DFT results

compound & space group & case & theory & result \\
\hline
orthorhombic NaHgPO₄ & Cmcm & arsenic replacing phosphorus, substitution level 1/4 & DFT-LDA & computed maximum gap around the Fermi energy 1.544 eV; computed HOMO-LUMO gap 1.544 eV \\
tetragonal Pt₃Cu₂ (110) & P4/m & film 12.9 angstroms in thickness & MACE-MPA-0 (machine-learned potential) & surface formation energy 1.92 J m⁻² \\